Calculated properties

SrPtSb in P-6m2, no. 187 | r2SCAN+rVV10 | enthalpy of formation -1.06 eV per atom
ScAlSe3 in Pnma, no. 62 | r2SCAN | enthalpy of formation -1.51 eV per atom